Calculated properties

the TiN/o-Hf₀.₅Zr₀.₅O₂/TiN stack in short circuit ((001)-oriented Pca2_1 film, Ti-terminated (111) electrodes) (8 cation planes thick, ordered alloy, rock-salt TiN strained to fit the film, abrupt single-domain model, polarization counted from cubic fluorite, with Zr in place of all the outermost cations at its top interface, at the bottom electrode) was studied in LDA on r²SCAN+rVV10 geometries (remark: the same calculation in r2SCAN+rVV10 missed its lab check; a band edge may be pinned at the Fermi level; electrons in the film probably pin an interface's barrier; includes any change in the interface's bonding), where its ΔΦB for electrons (P away from electrode − P toward electrode) equals 0.38 eV.

Within HSE06 on r²SCAN geometries, an O atom (bonded to 3 In and 1 Zn; 3.04 Å from the defect) at interstitial H (charge -1; as H on metal; nearest metals In at 1.8 Å, Ga at 2.5 Å, Zn at 2.7 Å, In at 3.0 Å and Ga at 3.1 Å) in a-InGaZnO (In:Ga:Zn = 3:2:1) (remark: such values missed their lab check; a learned potential made the glass; usually not the lowest form at this charge) is found to have a ¹⁷O quadrupolar coupling constant C_Q of 3.83 MHz.

Within r²SCAN+rVV10, a surface Pt atom (bonded to 9 Pt, and to C of the adsorbate; 0.1 Å above the adsorbate-free surface's top heavy atom) beside the adsorbed product of the step OMe* → H2C=O* + H* (earlier: OMe is adsorbed alone) on clean Pt(111) surface (adsorption density 0.94 nm⁻²) (remark: the program warned about the relaxation's electronic state; the product may have lower forms) is found to have a lower end of the Pt–Pt bond-length range of 2.74 Å, a length of the longest platinum–platinum bond of 2.91 Å and a platinum–carbon bond distance to the adsorbate of 2.06 Å.

Within PBEsol on HSE06 geometries, substitutional fluorine on the oxygen site adjacent to substitutional yttrium on the zirconium site (F_O–Y_Zr) in ordered Hf₀.₅Zr₀.₅O₂ (Pc) (polar orthorhombic phase, Hf and Zr in alternate (001) planes, charge -1, spin 1/2, on the O site with 1 Hf and 2 Zr at a mean 2.11 Å, about C1 symmetry, nucleus: Y with 7 O at 2.14 to 3.05 Å and 1 F at 2.34 Å, part of the defect, 4.01 Å from the atom with the most spin) (remark: this charge is never the stable one) is found to have a N↑ − N↓ in the atom's Voronoi cell of 0.001 electrons.

GaAlAs2 (P-4m2) with Be on 6.25% of the Al sites (6.8×10²⁰ cm⁻³) (ordered alloy, periodic array of neutral dopants, at the undoped r2SCAN lattice, no spin-orbit coupling) was studied in r²SCAN (remark: the same calculation in HSE06 missed its lab check), where its calculated Eg(doped) − Eg(undoped), taken between host-like band edges equals -0.034 eV.

Within PBEsol on HSE06 geometries, substitutional boron on the silicon site adjacent to substitutional chlorine on the carbon site (B_Si–Cl_C) in 4H-SiC (P6₃mc) (4H polytype, charge +1, spin 1/2, on the hexagonal site of C and the quasi-cubic site of Si, about C1 symmetry, nucleus: Cl with 3 Si at 2.20 to 2.48 Å and 1 B at 2.36 Å, part of the defect, 2.48 Å from the atom with the most spin) is found to have a N↑ − N↓ in the atom's Voronoi cell of 0.020 electrons.

layered hexagonal (held flat) Zn0.67Mg0.33O with Na on 8.33% of the cation sites and compensating vacancies on 4.17% of the O sites (stress-free, one quasi-random Zn28Mg16Na4O46 cell) was studied in r²SCAN+rVV10, where its V per cation equals 22.69 Å3 and its axial ratio equals 1.248.

Within rev-vdW-DF2, SiHCl₃* on Ni/Si-terminated NiSi(111) with 1.9 EtCp/nm² (cell cross-section 1.54 nm^2) (remark: this method missed its lab check on clean surfaces) is found to have a binding energy to the surface (negative if bound) of -0.52 eV.

A C atom (bonded to 3 H and N; one of 3 alike) of intact adsorbed AlH3(NMe3) on hydroxylated α-Al₂O₃(0001) termination with 15.3 μ-OH/nm² (adsorption density 0.73 nm⁻²) was studied in r²SCAN on r²SCAN+rVV10 geometries, where its ground-state QTAIM charge of C equals 0.28 e, its C Bader charge (core-hole state, incl. hole charge) equals -0.79 e and its core-hole-induced increase in the adsorbate's Bader electron count (overestimates CT) equals 0.08.

Within r²SCAN ΔSCF on r²SCAN+rVV10 geometries, a surface Hf atom (bonded to 5 O and 2 F, and to O of the adsorbate; 1.3 Å below the adsorbate-free surface's top heavy atom) beside intact adsorbed H2O2 on surface-fluorinated monoclinic HfO₂(001) bearing 7.6 bridging fluorine atoms per square nanometer (adsorption density 0.95 nm⁻²) (remark: its lab check passed, but had no case like this; one of several forms of this termination; the surface is metastable, as it has a lower form; its calibration, in a metal, may not carry over; less sure for a transition metal in a compound) is found to have a BE(Hf 4f7/2) relative to E_vac of the surface prior to adsorption (single-line experimental calibration) of 23.09 eV.

An In atom (neighbours O at 2.05, 2.12 and 2.15 Å; nearest metal Zn at 3.04 Å; 3.51 Å from the defect) with the most spin in its sphere at an O vacancy holding one H (charge 0; as H on metal; the missing O was bonded to 1 Ga and 2 Zn; nearest metals Ga at 1.7 Å, Zn at 2.8 Å, Zn at 2.8 Å, In at 3.0 Å and In at 3.6 Å) in low-density amorphous structure of InGaZnO₄ at 4.75 grams per cubic centimetre was studied in HSE06 on r²SCAN geometries (remark: a learned potential made the glass; this form is never the stable one in HSE06), where its s-channel spin population in the atom's projector augmented-wave sphere equals 0.247 electrons, its α minus β p-electron population in the atom's PAW sphere equals 0.106 electrons and its spin-up minus spin-down d occupation in the atom's PAW sphere equals -0.002 electrons.

An O atom (neighbours Ga at 1.86 Å (which has 4 O), Ga at 1.92 Å (3 O), In at 2.11 Å (6 O); 3.03 Å from the defect) at an O vacancy with one H 2.7 Å away (charge -1; as H on metal; the missing O was bonded to 1 In, 1 Ga and 1 Zn; the metals nearest to the vacant site are Ga at 1.6 Å, Zn at 1.7 Å, In at 2.3 Å, Zn at 3.2 Å and Zn at 3.7 Å) in a-InGaZnO (In:Ga:Zn = 5:1:6) was studied in LAK ΔSCF on r²SCAN geometries (remark: not checked against measurements; a learned potential made the glass; it may ionize in a larger cell; metals trap two of the electrons, and in HSE06 such forms are almost never as stable as charge +1; without the cell's charged background, about 0.2 eV higher per unit of positive charge), where its ΔEB(O 1s) with respect to the pristine-film O average equals 0.24 eV.

An O atom (bonded to 1 In and 2 Ga; 1.79 Å from the defect) at interstitial H (charge +1; as a hydroxyl; nearest metals Zn at 2.4 Å, Ga at 2.4 Å, In at 2.6 Å, In at 2.6 Å and In at 2.7 Å) in a-InGaZnO (In:Ga:Zn = 1:2:1) was studied in HSE06 on r²SCAN geometries (remark: such values missed their lab check; a learned potential made the glass), where its ¹⁷O quadrupolar coupling constant C_Q equals 5.29 MHz.

Within r²SCAN ΔSCF on r²SCAN+rVV10 geometries, an F atom (in F3Si; bonded to Si; one of 3 alike) of reacted SiF4 (split into F3Si (on O) and F (on In)) on bare (111) surface of cubic bixbyite In₂O₃ (adsorption density 0.56 nm⁻²) (remark: not checked against measurements; other products may be lower) is found to have a F 1s BE shift (reference: F attached to Si in SiF₄ vapor) of -2.35 eV, a ΔBE_initial(F 1s) vs. F bonded to Si in SiF₄(g) of -0.93 eV and a final-state contribution to the F 1s core-level shift relative to F bonded to Si in gas-phase SiF₄ of -1.42 eV.

Within a mean-field microkinetic model on r²SCAN+rVV10//rev-vdW-DF2 (worse than guessing on published processes), thermal ALD of MoSi₂ on Si-terminated tetragonal MoSi₂(112) using Mo(PF₃)₆ and then SiH₃CH₃ (doses: 10 Pa for 2 s then 100 Pa for 10 s, with 5 s purges) (remark: this model missed its lab check; saturation is unsure, as dense layers rebuild the surface; no growth of MoSi2; that may be false, as this functional puts deposition too far uphill) is found to have a net Mo growth per cycle at 100 °C of 0.00 atoms/nm² and a net Si growth per cycle at 100 °C of 0.00 atoms/nm².

Within PBEsol, the band of the symmetric N-C stretch of CH3 bonded to N (one mode per cell) at the reacting site after the step N-H* + Mo(NtBu)2(NMe2)2 → N-Mo(NtBu)2(NMe2)* + HNMe2 on (0001) face of beta-Si₃N₄ carrying 6.0 NH₂ sites and 6.0 NH sites per nm² (supercell cross-section 1.5 nm²) (remark: not checked against measurements; the product may have lower forms; rough, from few k-points) is found to have a total in-plane IR intensity per cell (both components added) of 140 km/mol.